DFT results

Crystal & System & Method & Remark & Result \\
\hline
Pbcn ZrO$_2$ (010) slab in vacuum (5 cation layers) & indices based on a 5.0 × 5.6 × 5.2 Å unit cell, bare surfaces & r²SCAN+rVV10 & not checked against measurements; the Pbcn crystal isn't quite a minimum; it may have no barrier to the lower form; only metastable & spacing between cation layers 1 and 2 (counted from the face with the higher vacuum level) 2.834 Å; spacing between cation layers 2 and 3 (counted from the face with the higher vacuum level) 2.823 Å; spacing between cation layers 3 and 4 (counted from the face with the higher vacuum level) 2.823 Å; spacing between cation layers 4 and 5 (counted from the face with the higher vacuum level) 2.831 Å \\
free-standing (010) slab of monoclinic (P21/c) HfO$_2$ with 6 cation layers & 4 H$_2$O adsorbed on each surface per 26 Å² cell & r²SCAN+rVV10 & not checked against measurements & spacing between cation layers 1 and 2 (counted from the surface, mean of both faces) 2.599 Å; spacing between cation layers 2 and 3 (counted from the surface, mean of both faces) 2.593 Å; spacing between cation layers 3 and 4 (counted from the surface, mean of both faces) 2.591 Å \\
a free-standing (011) film of 8 cation layers cut from monoclinic (P21/c) Hf0.5Zr0.5O2 & Hf and Zr in alternate planes, with 1 × (O replaced by NH) on each face per 38 Å² cell & r²SCAN+rVV10 & not checked against measurements; sensitive to the arrangement of H & spacing between cation layers 1 and 2 (counted from the face with the higher vacuum level) 1.299 Å; spacing between cation layers 2 and 3 (counted from the face with the higher vacuum level) 2.252 Å; spacing between cation layers 3 and 4 (counted from the face with the higher vacuum level) 1.497 Å; spacing between cation layers 4 and 5 (counted from the face with the higher vacuum level) 2.169 Å; spacing between cation layers 5 and 6 (counted from the face with the higher vacuum level) 1.496 Å; spacing between cation layers 6 and 7 (counted from the face with the higher vacuum level) 2.237 Å \\